DFT results

According to r2SCAN meta-GGA, the (0001) surface of hcp Mg [P63/mmc] has a work function of 3.81 eV. In experiments on it, the work function is 3.86 eV (hcp, (0001) face).
At the r2SCAN meta-GGA level, the (110) surface of Mn4SiBi2 [I4/mcm] shows a work function of 4.66 eV.
According to r2SCAN meta-GGA, the (10-11) surface of MnCo3Al4 [R-3m] has a work function of 3.80 eV.
According to r2SCAN meta-GGA, a (0 1 0) slab of Zn3Ir5Nb5Mg2Sb2 [Imm2, #44] has a work function of 4.21 eV.